First-principles data

We ran DFT-PBEsol on a Cd-on-Al substitution (next to 5 Al, 8 Cu and 1 Zr) in Al$_5$Cu$_7$Zr in Cm, #8 (1-in-10 replacement) and found that its substitution energy is 0.95 eV.

We ran HISS on a Pb-on-Si substitution in CuYSi in P4/nmm, #129 (1-in-8 replacement) and found that its near-Fermi-level density of states (DOS, window half-width ≈ 0.4 eV) is 0.223 states/eV per atom.

We ran r2SCAN+D3(BJ) on ilmenite-type ZnSiO3 in R-3 and found that its calculated widest DOS gap near the Fermi level E$_F$ is 4.829 eV and its calculated HOMO-LUMO gap is 4.829 eV.

In the lab, SnBr2 (Pnma) shows a band gap of 3.4 eV. When SnBr$_2$ in Pnma, #62 is calculated with DD-RSH-CAM, the calculated widest DOS gap near the Fermi level E$_F$ is 3.512 eV and the calculated HOMO-LUMO gap is 3.512 eV.

When Ru$_2$SrGe$_2$ in I4/mmm, #139 is calculated with DFT-PBEsol, the near-Fermi-level density of states (DOS, window half-width ≈ 0.2 eV) is 0.472 states/eV per atom.

When the (10-10) surface of Pd4Cu3Ga2 in P-3m1 (14.5 Å film) is calculated with DFT (r2SCAN), the near-Fermi-level density of states (DOS, window half-width ≈ 0.2 eV) is 0.280 states/eV per atom.

We ran BLYP on a (001)-oriented film of NbScGe (thickness ≈ 7 Å, indices referred to the ordered cell, Sb substituted for the outermost Sc) (remark: doubtful) and found that its near-Fermi-level density of states (DOS, window half-width ≈ 0.2 eV) is 0.441 states/eV per atom.

We ran DFT-PBEsol on a neutral Hg antisite on the Te site (next to 3 Cd and 1 Hg) in ZnHg$_2$CdTe$_4$ in R3m, #160 (32 atoms per supercell) and found that its calculated widest DOS gap near the Fermi level E$_F$ is 0.223 eV and its calculated HOMO-LUMO gap is 0.223 eV.

We ran DFT-PBEsol on the (110) face of ordered InAs$_{0.5}$Sb$_{0.5}$ in I$\bar{4}$2d, #122 (film thickness 11.2 Å) and found that its EA is 4.09 eV.

We ran PBEsol+DMFT on the (110) surface of TiHg in P4/mmm (12.7 Å film) and found that its calculated band gap is 0.00 eV.

When a neutral missing Zn atom (site 3 of 4) in Zn$_8$Cu$_4$Ag in C2/m, #12 (26 atoms per supercell) is calculated with r2SCAN+D4, the near-Fermi-level density of states (DOS, window half-width ≈ 0.4 eV) is 0.260 states/eV per atom.

We ran HISS+SOC on TaZrScO$_6$ in P4$_2$nm, #102 and found that its calculated band gap is 5.76 eV.

We ran DFT-PBEsol on the (11$\bar{2}$0) face of YSr$_2$SbO$_6$ in R$\bar{3}$, #148 (film thickness 8.8 Å) and found that its surface energy is 1.20 J m⁻².

We ran DFT-PBEsol on an As-on-S substitution in a sheet of TaS$_2$ (doped with 12.5% arsenic) (remark: doubtful: the cells may differ in a second way, such as a distortion that only some of them made, so their differences needn't come from the stated change) and found that its near-Fermi-level density of states (DOS, window half-width ≈ 0.4 eV) is 0.670 states/eV per atom.

We ran hybrid DFT (HSE06) on Cu$_7$Au in Fm$\bar{3}$m, #225 and found that its near-Fermi-level density of states (DOS, window half-width ≈ 0.4 eV) is 0.237 states/eV per atom.

We ran DFT-PBEsol on the (11$\bar{2}$0) face of CuAgF$_6$ in R$\bar{3}$, #148 (film thickness 7.9 Å) and found that its EA is 8.81 eV.